Calculated properties

amorphous indium-gallium oxide (2:1 In:Ga), In atom (bonded to 6 O; 3.92 Å from the defect) at interstitial H (charge -1; as H on metal; nearest metals In at 1.8 Å, Ga at 2.5 Å, Ga at 2.8 Å, Ga at 2.9 Å and Ga at 3.0 Å) by LAK on r2SCAN geometries (remark: such values missed their lab check, which had only other elements; a learned potential made the glass; usually not the lowest form at this charge; includes a lasting rearrangement of the glass) → quadrupole coupling C_Q of ¹¹⁵In -183 MHz
amorphous indium-zinc oxide (5:1 In:Zn), In atom (bonded to 6 O; 3.89 Å from the defect) at interstitial H (charge -1; as H on metal; nearest metals In at 1.8 Å, In at 2.3 Å, In at 2.5 Å, In at 3.1 Å and In at 3.1 Å) by HSE06 on r2SCAN geometries (remark: such values missed their lab check, which had only other elements; a learned potential made the glass; usually not the lowest form at this charge; includes a lasting rearrangement of the glass) → quadrupole coupling C_Q of ¹¹⁵In -240 MHz
amorphous indium-zinc oxide (2:1 In:Zn), In atom (bonded to 6 O; 2.67 Å from the defect) at interstitial H (charge +1; as a hydroxyl; nearest metals Zn at 2.4 Å, In at 2.6 Å, In at 2.7 Å, In at 2.7 Å and Zn at 3.0 Å) by HSE06 on r2SCAN geometries (remark: such values missed their lab check, which had only other elements; a learned potential made the glass; includes a lasting rearrangement of the glass) → quadrupole coupling C_Q of ¹¹⁵In -137 MHz
amorphous indium-gallium oxide (3:1 In:Ga), In atom (bonded to 5 O; to 6 O without the defect; 2.38 Å from the defect) at an O vacancy holding two H (charge +2; as one H on metal and a hydroxyl; the missing O was bonded to 3 In and 1 Ga; nearest metals Ga at 2.0 Å, In at 2.1 Å, In at 2.2 Å, In at 2.4 Å and In at 3.6 Å) by HSE06 on r2SCAN geometries (remark: such values missed their lab check, which had only other elements; a learned potential made the glass) → quadrupole coupling C_Q of ¹¹⁵In -110 MHz
In-Ga-Zn oxide (amorphous, 3:2:1 metal atomic ratio), In atom (bonded to 5 O at 2.11 to 2.15 Å), defect-free, quenched sample 3 by r2SCAN with semicore states (remark: such values missed their lab check, which had only other elements; a learned potential made the glass) → quadrupole coupling C_Q of ¹¹⁵In -182 MHz
In-Ga-Zn oxide (amorphous, 10:1:1 metal atomic ratio), In atom (bonded to 5 O; 3.16 Å from the defect) at an O vacancy holding one H (charge -1; as H on metal; the missing O was bonded to 4 In; nearest metals In at 2.0 Å, In at 2.5 Å, In at 2.5 Å, Ga at 2.7 Å and In at 3.2 Å) by HSE06 on r2SCAN geometries (remark: such values missed their lab check, which had only other elements; a learned potential made the glass; it may ionize in a larger cell; metals trap two of the electrons, and in HSE06 such forms are almost never as stable as charge +1; includes a lasting rearrangement of the glass) → quadrupole coupling C_Q of ¹¹⁵In 339 MHz
In-Ga-Zn oxide (amorphous, 5:1:3 metal atomic ratio), In atom (bonded to 5 O; 3.72 Å from the defect) at an O vacancy (charge 0; the missing O was bonded to 4 In; nearest metals In at 1.8 Å, In at 1.9 Å, In at 1.9 Å, In at 3.6 Å and In at 3.7 Å) by LAK on r2SCAN geometries (remark: such values missed their lab check, which had only other elements; a learned potential made the glass) → quadrupole coupling C_Q of ¹¹⁵In -297 MHz
amorphous In2O3, In atom (bonded to 4 O and 1 H; to 5 O without the defect; 2.08 Å from the defect) at an O vacancy holding one H (charge +1; as H on metal; the missing O was bonded to 4 In; nearest metals In at 2.2 Å, In at 2.3 Å, In at 2.3 Å, In at 2.6 Å and In at 3.9 Å) by HSE06 on r2SCAN geometries (remark: such values missed their lab check, which had only other elements; a learned potential made the glass) → quadrupole coupling C_Q of ¹¹⁵In -263 MHz
In-Ga-Zn oxide (amorphous, 2:3:1 metal atomic ratio), In atom (neighbours O at 2.11, 2.12, 2.17, 2.27 and 2.30 Å; H at 1.98 Å; nearest metal In at 3.18 Å; 1.97 Å from the defect) at an O vacancy holding one H (charge +1; as H on metal; the missing O was bonded to 3 In; nearest metals In at 2.0 Å, In at 2.1 Å, In at 2.4 Å, Ga at 3.1 Å and Zn at 3.3 Å) by DFT (r2SCAN) (remark: such values missed their lab check, which had only other elements; a learned potential made the glass) → quadrupole coupling C_Q of ¹¹⁵In -208 MHz, field-gradient asymmetry η 0.68
amorphous In-Ga-Zn oxide (In:Ga:Zn = 4:1:1), In atom (bonded to 4 O; to 5 O without the defect; 2.07 Å from the defect) at an O vacancy with one H 3.2 Å away (charge -1; as H on metal; the missing O was bonded to 2 In, 1 Ga and 1 Zn; the metals nearest to the vacant site are Ga at 1.5 Å, In at 1.9 Å, In at 2.1 Å, Ga at 3.7 Å and In at 3.8 Å) by DFT (r2SCAN) (remark: such values missed their lab check, which had only other elements; a learned potential made the glass; it may ionize in a larger cell; metals trap two of the electrons, and in HSE06 such forms are almost never as stable as charge +1; includes a lasting rearrangement of the glass; the sign means little, as η is near 1) → quadrupole coupling C_Q of ¹¹⁵In 342 MHz, field-gradient asymmetry η 0.90